Calculated properties

| Compound | Space group | System | Functional | Remark | Result |
|---|---|---|---|---|---|
| CoRuNb2 | P4/mmm | - | r²SCAN | - | electronic DOS in a window of about ±0.2 eV centered on the Fermi energy 1.173 states/eV per atom; avg. Fermi velocity v_F 4.158 10⁵ m/s |
| YAg2Sr | Fm-3m | - | WC | - | electronic DOS in a window of about ±0.2 eV centered on the Fermi energy 0.745 states/eV per atom; avg. Fermi velocity v_F 5.263 10⁵ m/s |
| Mo6Ta | R-3m | biaxially strained by +2% in the (0001) plane, cell otherwise fixed | r²SCAN | - | electronic DOS in a window of about ±0.2 eV centered on the Fermi energy 0.495 states/eV per atom; elastic strain energy 22.16 meV/atom; ⟨σ_∥⟩ (tension positive) 10.66 GPa |
| CuAuCo | P3m1 | +2% (11-20) biaxial strain | LDA | - | electronic DOS in a window of about ±0.2 eV centered on the Fermi energy 1.066 states/eV per atom; avg. Fermi velocity v_F 3.098 10⁵ m/s; near-E_F spin polarization -69.72 %; maximum spin magnetic moment on a single atom 1.662 Bohr magnetons |
| Cu2MgBaP2 | P-3m1 | - | WC | - | electronic DOS in a window of about ±0.2 eV centered on the Fermi energy 0.118 states/eV per atom |
| Cu3V | Pm-3m | - | LDA | - | electronic DOS in a window of about ±0.2 eV centered on the Fermi energy 0.774 states/eV per atom; avg. Fermi velocity v_F 3.003 10⁵ m/s; near-E_F spin polarization -16.04 %; maximum spin magnetic moment on a single atom 1.813 Bohr magnetons |
| L12 Pd3V | - | +1.6% (111) biaxial strain | r²SCAN+rVV10 | not the ground state | electronic DOS in a window of about ±0.2 eV centered on the Fermi energy 1.228 states/eV per atom; avg. Fermi velocity v_F 2.369 10⁵ m/s; near-E_F spin polarization 77.79 %; maximum spin magnetic moment on a single atom 1.682 Bohr magnetons |
| PtRh2Ru | I-4m2 | uniaxially strained by +1.5% along [001] | rev-vdW-DF2 | - | electronic DOS in a window of about ±0.2 eV centered on the Fermi energy 1.231 states/eV per atom; avg. Fermi velocity v_F 4.388 10⁵ m/s; elastic strain energy 3.135 meV/atom; uniaxial normal stress (compression negative) 4.770 GPa |
| W5Ta3 | Im-3m | - | optB88-vdW | - | electronic DOS in a window of about ±0.2 eV centered on the Fermi energy 0.487 states/eV per atom |
| Al3Ag2Sr | P6/mmm | - | PBEsol | - | electronic DOS in a window of about ±0.2 eV centered on the Fermi energy 0.295 states/eV per atom; modulus of rigidity (Hill average) 48.34 GPa; VRH-averaged elastic modulus E 119.8 GPa; C11 129.8 GPa; C12 39.94 GPa; C13 48.43 GPa |
| PtZrSSe3 | P3m1 | - | rVV10 | - | electronic DOS in a window of about ±0.2 eV centered on the Fermi energy 0.126 states/eV per atom |
| Ru4Mo3Nb | P-6m2 | - | r²SCAN | - | electronic DOS in a window of about ±0.2 eV centered on the Fermi energy 0.930 states/eV per atom |